DFT results

Task: estimate the r2SCAN ΔSCF result for a substitutional scandium impurity at the silicon site (Sc<sub>Si</sub>) in β-silicon nitride (charge -1, atom: Si with 4 N at 1.66 to 1.75 Å, 3.0 Å from the defect) (remark: such values missed their lab check; the frozen core may make Si's shifts 10 to 20% too large).
Answer: Si 2p core-level shift relative to the perfect crystal -0.86 eV, Si 2p initial-state CLS vs. defect-free bulk -0.84 eV and screening contribution to the Si 2p binding-energy shift with respect to the pristine crystal -0.02 eV

Q: What does rev-vdW-DF2 give for the reaction NbI<sub>5</sub>* + Si* → NbI<sub>4</sub>* + SiI* on Si-terminated NbSi<sub>2</sub>(10-12) (remark: this method missed its lab check; only an estimate, as no saddle converged)?
A: The E<sub>act</sub> vs. separately adsorbed reactants is 0.60 eV.

Task: estimate the r²SCAN result for Cl on O's site in amorphous InGaZnO4 (cooled at 270 K/ps) (charge +1, as a chloride ion, with Cl bonded to Zn at 2.22 Å, Zn at 2.34 Å, In at 2.83 Å) (remark: a learned potential made the glass).
Answer: highest harmonic vibrational frequency of the defect atoms (host fixed) 301 cm⁻¹ and AIM charge q(Cl) of that atom -0.62 e

Q: What does transition-state theory on rev-vdW-DF2//r2SCAN+rVV10 give for the reaction OH* + triazole → C2H2N3* + H2O (triazole = 1,2,4-triazole) on amorphous HfO2 with 6.7 OH per nm² (1.19 nm² cell, gas at 10 Pa) (remark: this method missed its lab check on sticking probabilities; a lower path may exist; one patch of a glass that a learned potential made)?
A: The log10 of the net turnover frequency in s⁻¹ at 150 °C, neglecting competing reactions is 3.4, the log10 of the net turnover frequency in s⁻¹ at 250 °C, neglecting competing reactions is 4.2, the log10 of the net turnover frequency in s⁻¹ at 350 °C, neglecting competing reactions is 4.0 and the log10 of the net turnover frequency in s⁻¹ at 450 °C, neglecting competing reactions is 3.7.

Q: What does r2SCAN+rVV10 give for an Al atom (in C4H10AlO; bonded to O and C, and to 2 Ru of the surface) of reacted AlMe2(OiPr) (split into C4H10AlO (on Ru) and CH3 (on Ru)) on bare (0001)-oriented ruthenium surface (surface concentration Γ = 0.99 nm⁻²) (remark: other products may be lower)?
A: The bond length d(Al-O) is 1.80 Å, the bond length d(Al-C) is 1.95 Å, the min. Al-Ru bond length (to surface) is 2.59 Å, the maximum Al–Ru bond distance to the substrate is 2.61 Å and the height above the topmost non-hydrogen atom of the adsorbate-free surface is 2.1 Å.

Task: estimate the optB88-vdW//rev-vdW-DF2 result for the reaction IrF* → Ir* + F* on Ir(111) precovered with 3.9 CO per nm² (periodic surface cell of 1.03 square nanometres) (remark: the same calculation in rev-vdW-DF2 missed its lab check on clean surfaces' barriers; the top lies below the separated reactants or products).
Answer: intrinsic activation energy of the surface step, from the adsorbed reactant 1.18 eV, reverse reaction barrier with respect to separately adsorbed products -0.15 eV and ΔE<sub>a</sub>,app (covered − clean), with gas-phase reference states 0.29 eV

Task: estimate the ωB97M-V//ωB97X-D3(BJ) result for the reaction InClBr⁺(g) → InCl(g) + Br⁺(g) (remark: not checked against measurements).
Answer: fragmentation energy at 0 K 5.10 eV

Task: estimate the r2SCAN with semicore states result for an O atom (bonded to 2 In and 2 Ga at 1.99 to 2.17 Å) in amorphous phase of In-Ga-Zn-O with 2:1:1 cation stoichiometry (defect-free quenched configuration #2) (remark: such values missed their lab check; a learned potential made the glass).
Answer: NQCC C_Q for ¹⁷O 1.94 MHz

Q: What does detailed balance with unit sticking on r2SCAN+rVV10//rev-vdW-DF2 give for CH<sub>3</sub>NH<sub>2</sub> adsorbed on the Mo/N-terminated (001) surface of β-Mo<sub>2</sub>N (remark: the same calculation in rev-vdW-DF2 missed its lab check on binding energies)?
A: The log10 of the desorption rate constant in s⁻¹ at 200 °C is 1.0, the log10 of the desorption rate constant in s⁻¹ at 300 °C is 3.7 and the log10 of the desorption rate constant in s⁻¹ at 400 °C is 5.6.

Q: What does r2SCAN+rVV10 give for one Y atom on free-standing monolayer h-BN with a four-atom hole (one N and its three neighbours) whose 6 rim atoms each carry one H (where it lands) (remark: this method missed its lab check)?
A: The d<sub>⊥</sub> from the sheet mid-plane is 2.50 Å.

Q: What does CCSD(T)//ωB97X-D3(BJ) give for the gas-phase ion-pair formation e⁻ + AlMePh → AlPh⁺ + CH3⁻ + e⁻ (remark: not checked against measurements)?
A: The thermodynamic threshold energy at 0 K is 9.48 eV.

Q: What does GGA-PBEsol give for the band of the Hf-N stretch of N bonded to two C and Hf (mixed with the rock of CH3 bonded to N; 2 modes per cell) at the reacting site after the step Si-H* + HfCp(NMe2)3 → Si-Hf(C5H5)(NMe2)2* + HNMe2 on H-passivated Si(100)-2×1 surface made up of H–Si–Si–H dimers (slab model with a cell area of 1.2 nm²) (remark: not checked against measurements; the product may have lower forms; rough, from few k-points)?
A: The I<sub>IR</sub> per cell (in-plane, x + y) is 58 km/mol.

Q: What does r2SCAN-D4//ωB97X-D3(BJ) give for the gas-phase dissociative electron attachment e⁻ + CF3COMe → CF3CO + CH3⁻ (parent molecule: 1,1,1-trifluoroacetone) (remark: not checked against measurements)?
A: The thermodynamic threshold energy at 0 K is 3.67 eV.

Task: estimate the HSE06 (relaxed in HSE06) result for amorphous indium gallium zinc oxide (In:Ga:Zn = 1:4:1 in atomic ratio) with interstitial oxygen (at a site where it rests at charge 0 as a peroxide ion, with O bonded to In at 2.17 Å, In at 2.23 Å, and O bonded to Ga at 1.93 Å, Ga at 2.02 Å, Fermi level at the conduction band minimum, against ½O2) (remark: a learned potential made the glass; not checked against measurements, and a related check on crystals missed; one site in one model).
Answer: energy of formation for charge state 0 0.97 eV, energy of formation for charge state -1 0.15 eV and energy of formation for charge state -2 -1.31 eV

Q: What does ωB97X-D3(BJ) give for the product complex of the gas-phase silylation Cu(P(CH3)3)(acac) + SiH4 → Cu(P(CH3)3)(SiH3) + Hacac (singlet; Hacac: acetylacetone (enol), acac: acetylacetonate)?
A: The H-O internuclear distance for the bond formed in going from reactants to products is 1.00 Å and the Mayer bond order (MBO) of the H–O bond created during the reaction is 0.86.

Task: estimate the HSE06 on r2SCAN geometries result for an O atom (bonded to 2 In, 1 Ga and 1 Zn; 3.29 Å from the defect) at an O vacancy holding one H (charge -1; as H on metal; the missing O was bonded to 2 In, 1 Ga and 1 Zn; nearest metals Ga at 1.8 Å, In at 1.9 Å, Zn at 2.6 Å, In at 3.0 Å and Ga at 3.6 Å) in amorphous phase of In-Ga-Zn-O with 1:3:2 cation stoichiometry (remark: such values missed their lab check; a learned potential made the glass; it may ionize in a larger cell; metals trap two of the electrons, and in HSE06 such forms are almost never as stable as charge +1).
Answer: NQCC C_Q for ¹⁷O -3.25 MHz

Q: What does rev-vdW-DF2//r2SCAN+rVV10 give for the reaction HF(g) → F(surface) + 1/2 H2(g) on initially bare RuAl(110), after adsorbing 8.0 F per nm² (1.00 nm² cell) (remark: r2SCAN+rVV10 missed its lab check; a rebuilt layer, which a real surface needn't reach; r2SCAN+rVV10's magnetism here may be an artefact)?
A: The mean ΔE<sub>rxn</sub> from zero up to this coverage is -1.37 eV.

Task: estimate the LDA result for wurtzite AlN with Zn on 16.7% of the cation sites and Ta on 8.33% of the cation sites (stress-free, one quasi-random Al36Zn8Ta4N48 cell, single domain) (remark: the same calculation in r2SCAN+rVV10 missed its lab check).
Answer: piezoelectric charge coefficient (d33) 7.8 pm/V, piezoelectric charge coefficient (d31) -3.1 pm/V, piezoelectric charge coefficient (d15) -3.3 pm/V and piezoelectric strain coefficient d33,f of a laterally clamped film, along c 5.45 pm/V

Q: What does rev-vdW-DF2 give for the reaction Mo(C6H6)2* + O* → Mo(cyclo[CCHCHCHCHCH])(C6H6)* + OH* on Mo(321)?
A: The length of the breaking C-H bond in the transition state is 1.49 Å, the forming H-O bond distance at the TS is 1.26 Å, the TS imaginary mode frequency with a frozen slab (absolute value) is 1549 cm⁻¹, the net Bader charge of the adsorbate at the transition state is -2.79 e and the ZPE difference between transition state and initial state is -0.23 eV.

Task: estimate the PBEsol + dilute-defect thermodynamics with r2SCAN vibrations result for Al vacancy in Cu2Al3 (P-3m1) (site of multiplicity 1 and symmetry -3m.) (remark: the same calculation in r2SCAN missed its lab check on diffusion in compounds).
Answer: log₁₀ of the thermal-equilibrium defect concentration per lattice site at 400 °C at exact stoichiometry -5.2, base-10 logarithm of the equilibrium number of defects per lattice site at 400 °C in off-stoichiometric material with 0.2 at.% excess aluminum -5.2 and base-10 logarithm of the equilibrium number of defects per lattice site at 400 °C in off-stoichiometric material with 0.2 at.% excess copper -5.2

Q: What does binary-encounter-Bethe (BEB) theory on Hartree-Fock orbitals with an ωB97M-V threshold give for gaseous RhS (name: rhodium monosulfide) (remark: not checked against measurements; Hartree-Fock's electronic state may differ from DFT's)?
A: The electron-impact TICS at 70 eV is 9.38 Å², the electron-impact TICS at 100 eV is 8.99 Å², the electron-impact TICS at 200 eV is 7.10 Å², the electron-impact TICS at 500 eV is 4.19 Å² and the electron-impact TICS at 1000 eV is 2.55 Å².

Q: What does ωB97M-V/SMD//B3LYP-D4 give for the third intermediate in the aqueous cleavage of the Si-O bond of Si(OSiH3)2F-OSiH3 (a cluster model of SiO2) by water (helped by NH3) (3 further explicit waters, etchant at 1 mol/L, associative path; at this point: adduct)?
A: The Wiberg index of the scissile Si–O bond to the leaving group is 0.35, the IAO charge on the central Si atom is 1.91 e and the IAO charge on the leaving O is -0.85 e.

Task: estimate the transition-state theory on RPBE//r2SCAN+rVV10 result for the etch step (*O)2SiF2 + HF(g) + HF(g) → (*O)SiF3 + *OH + HF(g) (HF breaking the Si-O back bond, with a second HF as the proton's relay; once the site has reacted with 1 HF) on amorphous SiO<sub>2</sub> with a free OH density of 1.4 nm⁻² (attack on the 1.60 Å bond of the Si with pre-reaction bonds to F (1.58, 1.58 Å) and O (1.59, 1.60 Å), in a cell of 1.45 nm²) (remark: r2SCAN+rVV10 missed its lab check on barriers; a lower adsorbed state, with the proton already passed, may exist; one patch of a glass that a learned potential made; one site of one small amorphous model; the surface is metastable, as it has a lower form).
Answer: log₁₀[k(25 °C)/s⁻¹] for reaction from the adsorbed complex -0.8 and log₁₀[k(250 °C)/s⁻¹] for reaction from the adsorbed complex 4.5

Task: estimate the B3LYP-D4/C-PCM with no outer waters result for [SnCl<sub>3</sub>]⁻(aq) (singlet, trigonal-pyramidal structure).
Answer: ZPE 5.8 kJ/mol, harmonic ν<sub>s</sub>(Sn–L) 247 cm⁻¹ and number of atoms directly bonded to the tin atom 3

Q: What does PBEsol ΔSCF on r2SCAN+rVV10 geometries give for an Al atom (bonded to 3 C, and to 3 O of the surface) of intact adsorbed AlMe3 on pristine (0001) facet of α-phase Al<sub>2</sub>O<sub>3</sub> (surface concentration Γ = 0.73 nm⁻²) (remark: its lab check passed, but had no case like this; its calibration, in a metal, may not carry over; at best metastable, as a reacted form is lower)?
A: The binding energy E<sub>b</sub> of the aluminum 2p3/2 level with respect to the vacuum level of the surface without adsorbates (calibrated to one measured line) is 79.63 eV.

Q: What does ωB97M(2)//PBE0-D3(BJ) give for the gas-phase reaction In(SiH3)Cl2 → In(SiH3)Cl + Cl (remark: not checked against measurements)?
A: The bond dissociation enthalpy at 298 K is 384.5 kJ/mol.

Q: What does ωB97M-V//ωB97X-D3(BJ) give for gaseous Ir(acac)(CO) (name: (acetylacetonato)(carbonyl)iridium)?
A: The cation relaxation energy (E<sub>relaxed</sub> − E<sub>neutral</sub> geometry) is -0.16 eV and the energy change of the anion on relaxation from the neutral geometry is -0.47 eV.

Q: What does rev-vdW-DF2 give for the reaction Al(acac)(CH3)2* → Al(acac)(CH3)* + CH3* on Al/Sc-terminated Al3Sc(111) (acac: acetylacetonate)?
A: The length of the breaking Al-C bond in the transition state is 2.94 Å, the TS imaginary mode frequency with a frozen slab (absolute value) is 56 cm⁻¹, the net Bader charge of the adsorbate at the transition state is -2.47 e and the ZPE difference between transition state and initial state is -0.02 eV.

Q: What does rev-vdW-DF2 give for AlClI* → AlCl* + I* on Al/Ir-terminated IrAl(110) (remark: this method puts whole depositions too far uphill)?
A: The ΔE<sub>r</sub> (each adsorbed species calculated separately) is -0.50 eV.

Q: What does scalar-relativistic CCSD(T) give for a pair of neutral Li and B atoms in vacuum (lowest-lying state found, measured from the free-atom dissociation limit) (remark: not checked against measurements)?
A: The interatomic potential energy U(r) at r = 1.2 Å is 3.736 eV, the interatomic potential energy U(r) at r = 1.3 Å is 2.251 eV, the interatomic potential energy U(r) at r = 1.4 Å is 1.162 eV, the interatomic potential energy U(r) at r = 1.5 Å is 0.392 eV, the interatomic potential energy U(r) at r = 1.6 Å is -0.131 eV and the interatomic potential energy U(r) at r = 1.8 Å is -0.806 eV.

Task: estimate the binary-encounter-Bethe (BEB) theory on Hartree-Fock orbitals with an ωB97M-V threshold result for gaseous EtPO3H2 (name: ethylphosphonic acid) (remark: not checked against measurements).
Answer: peak value of the total electron ionisation cross-section Q<sub>ion</sub> 12.2 Å² and position of the maximum in the electron ionisation cross-section 88 eV

Task: estimate the GGA-PBEsol result for bismuth-doped HfO<sub>2</sub> in the polar Pca2_1 phase, Bi on 6.25% of cation sites with compensating V_O on 1.56% of O sites (at zero stress, one Hf<sub>30</sub>Bi<sub>2</sub>O<sub>63</sub> SQS realization, spatially uniform switching, roles of polar and spacer layers exchanged) (remark: not checked against measurements).
Answer: ΔE<sub>sw</sub> (switching barrier) 81.2 meV per formula unit, energy difference between the reversed and initial states at fixed dopant positions 26.0 meV per formula unit and ferroelectric polarization P<sub>s</sub> along c, half of the total reversal 2P_s 49.0 μC/cm²